Simulation summary

## HfTi₂CN₂ (I4/mmm, #139)
DFT (LDA) results
remark: doubtful: it includes the strain energy of another functional's geometry
enthalpy of formation: -1.71 eV per atom

## Hg2Zn2Se2TeS (R3m)
DFT (LDA) results
remark: doubtful: it includes the strain energy of another functional's geometry
enthalpy of formation: -0.34 eV per atom

## La2ScInO6 (P21/c)
DFT-PBEsol results
enthalpy of formation: -3.13 eV per atom

## Al₂Ga₃InAs₆ (Cm, #8)
WC results
enthalpy of formation: -0.34 eV per atom

## BaSrHf2O6 (Fm-3m)
DFT (r2SCAN) results
enthalpy of formation: -3.73 eV per atom

## SnZrS₂Se₂ (Pm, #6), two-dimensional structure, 1L
PBE+D3(BJ) results
enthalpy of formation: -0.83 eV per atom

## FeMn (P4/mmm, #123)
PET-OMat-S (machine-learned potential) results
enthalpy of formation: 0.00 eV per atom

## NiSi₂ (Fm3̄m, #225)
DFT (LDA) results
enthalpy of formation: -0.46 eV per atom
observed: formation enthalpy = -86.5 kJ/mol, or -0.299 eV/atom (298 K)

## Al₂CO (P6̄m2, #187)
r2SCAN+rVV10 results
remark: doubtful: it includes the strain energy of another functional's geometry
enthalpy of formation: -1.44 eV per atom

## ZnHgSeTe (P3m1, #156)
LAK results
remark: doubtful: it includes the strain energy of another functional's geometry
enthalpy of formation: -0.35 eV per atom

## Cs2Mg2Br3I3 (P-6m2)
DFT-PBEsol results
enthalpy of formation: -1.63 eV per atom

## Sc₂Se₂Te (I4̄m2, #119)
DFT-PBE results
remark: doubtful: it includes the strain energy of another functional's geometry
enthalpy of formation: -1.37 eV per atom

## Bi₂Se₃ (Pnma, #62)
DFT (LDA) results
remark: doubtful: it includes the strain energy of another functional's geometry
enthalpy of formation: -0.34 eV per atom
observed: Bi2Se3 (R-3m): formation enthalpy = -33.45 kcal/mol (298 K, thermochemical measurement)

## CrTiN₂ (P4/mmm, #123)
SevenNet-0 (machine-learned potential) results
enthalpy of formation: -1.13 eV per atom

## beta-Sn₃N₄
PET-MAD-S 1.6+D3(BJ) (machine-learned potential) results
enthalpy of formation: 0.15 eV per atom

## wurtzite CdS
DFT-PBE results
enthalpy of formation: -0.66 eV per atom
observed: formation enthalpy = -161.9 kJ/mol (single crystal, 298 K)

## Al₂Ga₂ScHf₃ (C2/m, #12)
MACE-MPA-0 (machine-learned potential) results
enthalpy of formation: -0.40 eV per atom

## β-NaFeO2-type ZnGeN₂
DFT-PBEsol results
remark: doubtful: it includes the strain energy of another functional's geometry
enthalpy of formation: -0.30 eV per atom

## Ge₂Sc₂Se₅ (P3̄m1, #164)
r2SCAN+rVV10 results
remark: doubtful: it includes the strain energy of another functional's geometry
enthalpy of formation: -1.12 eV per atom

## PtPdSi (I-4m2)
r2SCAN+rVV10 results
remark: doubtful: it includes the strain energy of another functional's geometry
enthalpy of formation: -0.71 eV per atom

## NiAsP (Pca2₁, #29)
DFT (r2SCAN) results
remark: doubtful: it includes the strain energy of another functional's geometry
enthalpy of formation: -0.33 eV per atom

## CaZn4Cu (Cmmm)
DFT (LDA) results
enthalpy of formation: -0.23 eV per atom

## Ru₄Nb₃Ta (Cmmm, #65)
DFT-PBE results
enthalpy of formation: -0.29 eV per atom

## Pd₃NiMn₂Ge₃ (Amm2, #38)
DFT (r2SCAN) results
remark: doubtful: it includes the strain energy of another functional's geometry
enthalpy of formation: -0.34 eV per atom